{"formula": "clean (111) surface of iridium", "case": "Cl atom (in Cl3Mo; bonded to Mo) of the adsorbed product of the step MoCl4* → MoCl3* + Cl* (earlier: MoCl5 dissociates at its bond to Cl), coverage 0.98 per nm²", "xc": "r²SCAN on r²SCAN+rVV10 geometries", "remark": "the product may have lower forms", "ground-state Bader charge of Cl [e]": -0.53}
{"formula": "ZnS (zinc sulfide)", "sg": "F-43m", "case": "substitutional Cl on the S site at the (111) intrinsic stacking fault, charge +1", "xc": "DFT-r2SCAN", "Q_Bader(Cl), site nearest the fault plane [e]": -0.67, "d_min(Cl–X) at the site nearest the fault plane, X = any neighboring atom [Å]": 2.568, "chlorine Bader net charge away from the fault (bulk-like site) [e]": -0.66, "shortest interatomic distance to Cl at a site far from the fault [Å]": 2.566}
{"formula": "bare non-crystalline Al₂O₃", "case": "Cl atom (bonded to B) of intact adsorbed BCl3, coverage 0.90 per nm²", "xc": "r²SCAN on r²SCAN+rVV10 geometries", "remark": "one small patch, and a learned potential made the glass; at best metastable, as a reacted form is lower; a bond of the surface opens", "ground-state Bader charge of Cl [e]": -0.71, "final-state Bader charge of Cl, including the core-hole charge [e]": 0.05, "Bader electrons gained by the adsorbate upon core-hole creation (overestimates the charge transfer)": 0.12}
{"formula": "clean (110) surface of tungsten", "case": "Cl atom (bonded to Ta) of intact adsorbed TaCl5, coverage 0.88 per nm²", "xc": "r²SCAN on r²SCAN+rVV10 geometries", "remark": "partly dissociated, with a bond stretched by over 18%; at best metastable, as a reacted form is lower; a charge-transfer final state, so the main line may lie higher", "final-state Bader charge of Cl, including the core-hole charge [e]": 0.01, "Bader electrons gained by the adsorbate upon core-hole creation (overestimates the charge transfer)": 0.86}